According to HSE06 on r²SCAN geometries, an O atom (bonded to 4 Zn at 1.91 to 2.11 Å) in amorphous In-Zn mixed oxide with a molar In-to-Zn ratio of 1:5 (pristine structure from quench run 4) (remark: such values missed their lab check; a learned potential made the glass) has an electric quadrupole coupling constant C_Q of the O-17 nucleus of 3.91 MHz. According to HSE06 on r²SCAN geometries, an O atom (neighbours Ga at 1.83 Å (which has 4 O), Zn at 1.96 Å (4 O), In at 2.13 Å (6 O); 2.18 Å from the defect) at an O vacancy holding one H (charge +1; as H on metal; the missing O was bonded to 1 In, 2 Ga and 1 Zn; nearest metals Ga at 2.0 Å, Zn at 2.1 Å, In at 2.3 Å, Ga at 2.4 Å and Ga at 3.4 Å) in amorphous indium gallium zinc oxide with an atomic ratio of In:Ga:Zn = 2:3:1 (remark: such values missed their lab check; a learned potential made the glass; includes a lasting rearrangement of the glass) has an electric quadrupole coupling constant C_Q of the O-17 nucleus of 4.78 MHz and a quadrupolar asymmetry of 0.83. According to HSE06 on r²SCAN geometries, an O atom (neighbours Zn at 1.99 Å (which has 4 O), Zn at 2.01 Å (4 O), Zn at 2.01 Å (4 O), In at 2.08 Å (4 O); 2.63 Å from the defect) at an O vacancy (charge 0; the missing O was bonded to 2 In and 1 Zn; nearest metals In at 1.6 Å, Zn at 1.6 Å, In at 2.1 Å, Zn at 2.9 Å and Zn at 3.2 Å) in amorphous In-Zn mixed oxide with a molar In-to-Zn ratio of 1:2 (remark: such values missed their lab check; a learned potential made the glass) has an electric quadrupole coupling constant C_Q of the O-17 nucleus of 2.41 MHz and a quadrupolar asymmetry of 0.76. At the LAK on r²SCAN geometries level, an O atom (bonded to 1 In, 1 Ga and 1 Zn; 3.50 Å from the defect) at an O vacancy holding one H (charge -1; as H on metal; the missing O was bonded to 2 In and 2 Zn; nearest metals Zn at 1.7 Å, Zn at 1.9 Å, In at 2.4 Å, Zn at 2.5 Å and Ga at 3.2 Å) in amorphous indium gallium zinc oxide with an atomic ratio of In:Ga:Zn = 3:1:1 (remark: such values missed their lab check; a learned potential made the glass; it may ionize in a larger cell; metals trap two of the electrons, and in HSE06 such forms are almost never as stable as charge +1; includes a lasting rearrangement of the glass) shows an electric quadrupole coupling constant C_Q of the O-17 nucleus of 4.30 MHz. According to r2SCAN, an O atom (bonded to 1 In, 1 Ga and 2 Zn; 3.12 Å from the defect) at an O vacancy (charge 0; the missing O was bonded to 1 In and 2 Ga; nearest metals Ga at 1.6 Å, Ga at 1.8 Å, In at 2.5 Å, Ga at 3.0 Å and Zn at 3.2 Å) in amorphous indium gallium zinc oxide with an atomic ratio of In:Ga:Zn = 1:3:2 (remark: such values missed their lab check; a learned potential made the glass) has an electric quadrupole coupling constant C_Q of the O-17 nucleus of 2.82 MHz and a quadrupolar asymmetry of 0.81. According to LAK on r²SCAN geometries, an O atom (bonded to 1 In and 3 Ga; to 1 In and 2 Ga without the defect; 3.89 Å from the defect) at an O vacancy (charge +2; the missing O was bonded to 3 Ga; nearest metals Ga at 2.1 Å, Ga at 2.3 Å, Ga at 2.7 Å, Ga at 2.7 Å and Ga at 3.8 Å) in amorphous In-Ga mixed oxide with a molar In-to-Ga ratio of 1:5 (remark: such values missed their lab check; a learned potential made the glass) has an electric quadrupole coupling constant C_Q of the O-17 nucleus of -1.69 MHz. At the r2SCAN level, an O atom (bonded to 2 Ga and 1 Zn; 3.86 Å from the defect) at an O vacancy holding one H (charge -1; as H on metal; the missing O was bonded to 2 Ga and 1 Zn; nearest metals Zn at 1.7 Å, Ga at 1.9 Å, Zn at 2.5 Å, Zn at 3.0 Å and Ga at 3.1 Å) in amorphous Ga-Zn mixed oxide with a molar Ga-to-Zn ratio of 1:1 (remark: such values missed their lab check; a learned potential made the glass; metals trap two of the electrons; includes a lasting rearrangement of the glass) shows an electric quadrupole coupling constant C_Q of the O-17 nucleus of 6.07 MHz and a quadrupolar asymmetry of 0.59. According to r2SCAN, an O atom (bonded to 2 In and 1 Ga at 1.81 to 2.14 Å) in amorphous indium gallium zinc oxide with an atomic ratio of In:Ga:Zn = 3:2:1 (pristine structure from quench run 7) (remark: such values missed their lab check; a learned potential made the glass) has an electric quadrupole coupling constant C_Q of the O-17 nucleus of 5.21 MHz and a quadrupolar asymmetry of 0.26. According to HSE06 on r²SCAN geometries, an O atom (bonded to 1 In and 3 Ga at 1.90 to 2.15 Å) in amorphous In-Ga mixed oxide with a molar In-to-Ga ratio of 1:2 (pristine structure from quench run 7) (remark: such values missed their lab check; a learned potential made the glass; the sign means little, as η is near 1) has an electric quadrupole coupling constant C_Q of the O-17 nucleus of -3.57 MHz. According to HSE06 on r²SCAN geometries, an O atom (bonded to 2 In and 1 Ga; 3.85 Å from the defect) at an O vacancy (charge +2; the missing O was bonded to 4 In; nearest metals In at 2.0 Å, In at 2.6 Å, In at 2.6 Å, In at 2.7 Å and In at 3.6 Å) in amorphous indium gallium zinc oxide with an atomic ratio of In:Ga:Zn = 4:1:1 (remark: such values missed their lab check; a learned potential made the glass; includes a lasting rearrangement of the glass) has an electric quadrupole coupling constant C_Q of the O-17 nucleus of 6.24 MHz. At the r2SCAN level, an O atom (bonded to 3 In and 1 Ga at 1.89 to 2.41 Å) in amorphous In-Ga mixed oxide with a molar In-to-Ga ratio of 3:1 (pristine structure from quench run 8) (remark: such values missed their lab check; a learned potential made the glass) shows an electric quadrupole coupling constant C_Q of the O-17 nucleus of -2.35 MHz and a quadrupolar asymmetry of 0.50. According to r2SCAN, an O atom (bonded to 2 In, 1 Ga and 1 Zn; 2.52 Å from the defect) at an O vacancy holding one H (charge -1; as H on metal; the missing O was bonded to 1 In, 2 Ga and 1 Zn; nearest metals Zn at 1.9 Å, Ga at 1.9 Å, In at 2.5 Å, Ga at 2.9 Å and Ga at 3.1 Å) in amorphous InGaZnO4 (remark: such values missed their lab check; a learned potential made the glass; it may ionize in a larger cell; metals trap two of the electrons, and in HSE06 such forms are almost never as stable as charge +1; includes a lasting rearrangement of the glass) has an electric quadrupole coupling constant C_Q of the O-17 nucleus of 5.29 MHz and a quadrupolar asymmetry of 0.34. At the r2SCAN level, an O atom (bonded to 3 Ga; 3.51 Å from the defect) at an O vacancy with one H 2.1 Å away (charge -1; as H on metal; the missing O was bonded to 3 Ga; the metals nearest to the vacant site are Ga at 1.4 Å, Ga at 1.6 Å, Ga at 2.2 Å, Ga at 3.2 Å and Ga at 3.6 Å) in non-crystalline Ga$_{2}$O$_{3}$ (remark: such values missed their lab check; a learned potential made the glass; metals trap two of the electrons) shows an electric quadrupole coupling constant C_Q of the O-17 nucleus of 4.81 MHz and a quadrupolar asymmetry of 0.52. At the LAK on r²SCAN geometries level, an O atom (bonded to 3 In and 1 Zn; 3.14 Å from the defect) at an O vacancy (charge 0; the missing O was bonded to 3 In; nearest metals In at 1.7 Å, In at 1.8 Å, In at 2.1 Å, In at 3.5 Å and In at 3.8 Å) in amorphous In-Zn mixed oxide with a molar In-to-Zn ratio of 5:1 (remark: such values missed their lab check; a learned potential made the glass; it may ionize in a larger cell) shows an electric quadrupole coupling constant C_Q of the O-17 nucleus of 1.46 MHz. According to HSE06 on r²SCAN geometries, an O atom (bonded to 2 In and 2 Ga; 3.04 Å from the defect) at an O vacancy holding one H (charge -1; as H on metal; the missing O was bonded to 1 In, 1 Ga and 1 Zn; nearest metals In at 1.6 Å, Zn at 1.9 Å, Ga at 2.1 Å, Ga at 3.1 Å and Ga at 3.3 Å) in amorphous In-Ga-Zn oxide (In:Ga:Zn = 1:2:1) (remark: such values missed their lab check; a learned potential made the glass; it may ionize in a larger cell; metals trap two of the electrons, and in HSE06 such forms are almost never as stable as charge +1; includes a lasting rearrangement of the glass) has an electric quadrupole coupling constant C_Q of the O-17 nucleus of 2.73 MHz. According to r2SCAN, an O atom (bonded to 3 In; 2.80 Å from the defect) at interstitial H (charge -1; as a hydroxyl; nearest metals In at 2.6 Å, In at 2.7 Å, In at 2.9 Å, In at 3.2 Å and In at 3.2 Å) in non-crystalline In$_{2}$O$_{3}$ (remark: such values missed their lab check; a learned potential made the glass; metals trap two of the electrons, and in HSE06 such forms are almost never as stable as charge +1; includes a lasting rearrangement of the glass) has an electric quadrupole coupling constant C_Q of the O-17 nucleus of 5.86 MHz and a quadrupolar asymmetry of 0.51. At the LAK on r²SCAN geometries level, an O atom (bonded to 4 Zn; 2.69 Å from the defect) at interstitial H (charge -1; as a hydroxyl; nearest metals Zn at 2.4 Å, Zn at 2.5 Å, Zn at 2.6 Å, Zn at 2.6 Å and Ga at 3.2 Å) in amorphous Ga-Zn mixed oxide with a molar Ga-to-Zn ratio of 1:2 (remark: such values missed their lab check; a learned potential made the glass; metals trap two of the electrons, and in HSE06 such forms are almost never as stable as charge +1; includes a lasting rearrangement of the glass; the sign means little, as η is near 1) shows an electric quadrupole coupling constant C_Q of the O-17 nucleus of 2.78 MHz. At the HSE06 on r²SCAN geometries level, an O atom (bonded to 2 In and 1 Ga at 1.85 to 2.15 Å) in amorphous In-Ga mixed oxide with a molar In-to-Ga ratio of 2:1 (pristine structure from quench run 5) (remark: such values missed their lab check; a learned potential made the glass) shows an electric quadrupole coupling constant C_Q of the O-17 nucleus of 6.25 MHz. According to LAK on r²SCAN geometries, an O atom (bonded to 4 Zn; 2.98 Å from the defect) at two interstitial H from a split H2 (charge 0; as one H on metal and a hydroxyl; the metals nearest to either H are Zn at 1.6 Å, Zn at 1.7 Å, Zn at 2.5 Å, Zn at 2.5 Å and In at 2.7 Å) in amorphous In-Zn oxide (In:Zn = 1:3) (remark: such values missed their lab check; a learned potential made the glass; includes a lasting rearrangement of the glass) has an electric quadrupole coupling constant C_Q of the O-17 nucleus of -2.09 MHz. According to r2SCAN, an O atom (bonded to 1 In and 3 Ga; 3.32 Å from the defect) at interstitial H (charge +1; as a hydroxyl; nearest metals Zn at 2.5 Å, Ga at 2.5 Å, Ga at 2.6 Å, Zn at 2.6 Å and Ga at 2.7 Å) in amorphous indium gallium zinc oxide with an atomic ratio of In:Ga:Zn = 1:4:1 (remark: such values missed their lab check; a learned potential made the glass) has an electric quadrupole coupling constant C_Q of the O-17 nucleus of 4.02 MHz and a quadrupolar asymmetry of 0.59. At the r2SCAN level, an O atom (bonded to 3 In and 1 Zn; 2.83 Å from the defect) at interstitial H (charge -1; as H on metal; nearest metals In at 1.9 Å, In at 2.0 Å, Zn at 2.5 Å, Zn at 2.8 Å and In at 3.0 Å) in amorphous In-Zn mixed oxide with a molar In-to-Zn ratio of 2:1 (remark: such values missed their lab check; a learned potential made the glass; usually not the lowest form at this charge) shows an electric quadrupole coupling constant C_Q of the O-17 nucleus of -1.11 MHz and a quadrupolar asymmetry of 0.84. At the r2SCAN level, an O atom (bonded to 3 In; 3.67 Å from the defect) at an O vacancy (charge 0; the missing O was bonded to 4 In; nearest metals In at 1.8 Å, In at 2.0 Å, In at 2.4 Å, In at 2.7 Å and In at 3.9 Å) in amorphous indium gallium zinc oxide with an atomic ratio of In:Ga:Zn = 10:1:1 (remark: such values missed their lab check; a learned potential made the glass) shows an electric quadrupole coupling constant C_Q of the O-17 nucleus of 4.11 MHz and a quadrupolar asymmetry of 0.18. At the HSE06 on r²SCAN geometries level, an O atom (bonded to 2 Ga and 1 Zn; 2.69 Å from the defect) at interstitial H (charge -1; as a hydroxyl; nearest metals Ga at 2.5 Å, Zn at 2.5 Å, Zn at 2.5 Å, Ga at 3.0 Å and Ga at 3.0 Å) in amorphous Ga-Zn oxide (Ga:Zn = 2:1) (remark: such values missed their lab check; a learned potential made the glass; metals trap two of the electrons; includes a lasting rearrangement of the glass) shows an electric quadrupole coupling constant C_Q of the O-17 nucleus of 6.00 MHz. At the LAK on r²SCAN geometries level, an O atom (bonded to 3 Zn; 3.95 Å from the defect) at interstitial H (charge +1; as a hydroxyl; nearest metals Zn at 2.6 Å, Zn at 2.6 Å, Zn at 2.7 Å, Zn at 3.1 Å and Ga at 3.4 Å) in amorphous Ga-Zn mixed oxide with a molar Ga-to-Zn ratio of 1:5 (remark: such values missed their lab check; a learned potential made the glass; includes a lasting rearrangement of the glass) shows an electric quadrupole coupling constant C_Q of the O-17 nucleus of 4.47 MHz.